HgZn2Sn3P6 (P-4m2), substitutional Nb on the Sn site (site 2 of 2), 1 of 6 replaced
functional: GGA-PBEsol
remark: doubtful: it includes the strain energy of another functional's geometry
energy of substitution: 0.53 eV

SnGe2 (P3m1), In substituting for Ge (next to 4 Ge), 1 in 16
functional: LDA
energy of substitution: 0.25 eV

ordered SnS0.5Se1.5 (P3m1), substitutional Nb on the Sn site (next to 6 Se), 1 of 8 replaced
functional: r²SCAN
remark: doubtful: it includes the strain energy of another functional's geometry
energy of substitution: -1.00 eV

TaSiC2 (R3m), N substituting for C (next to 3 Si and 1 Ta), 1 in 14
functional: PET-MAD-S 1.6 (machine-learned potential)
energy of substitution: -1.08 eV

ordered Sb2Se1.5Te1.5 (P-1), substitutional Pb on the Sb site (site 1 of 2), 1 of 12 replaced
functional: LDA
remark: doubtful: it includes the strain energy of another functional's geometry
energy of substitution: -0.28 eV

ordered W0.5Mo0.5O3 (P4mm), substitutional vanadium on the Mo site, 1 of 4 replaced
functional: GGA-PBE
energy of substitution: 0.75 eV

WTeO6 (R-3), substitutional Mo on the W site, +1% biaxial strain in the (0001) plane (indexed on the ordered cell), 1 in 4
functional: PET-OMAD-S (machine-learned potential)
energy of substitution: 1.01 eV

LaBiAl2O6 (R32), Ti substituting for Bi, 1 in 4
functional: MACE-MPA-0 (machine-learned potential)
energy of substitution: -2.21 eV

Ba2TiRuO6 (P4/mmm), substitutional Nb on the Ti site, 1 of 4 replaced
functional: GGA-PBE
remark: doubtful
energy of substitution: 0.21 eV

ordered W0.5Mo0.5Al5 (P312), substitutional Si on the Al site (site 5 of 5), 1 of 30 replaced
functional: GGA-PBE
energy of substitution: 0.20 eV

galena (PbS) (Fm-3m), substitutional As on the S site, 1 of 16 replaced
functional: r²SCAN
energy of substitution: 1.59 eV

PtBiTe (P213), Cl substituting for Te, 1 in 8
functional: LDA
remark: doubtful: it includes the strain energy of another functional's geometry
energy of substitution: -0.05 eV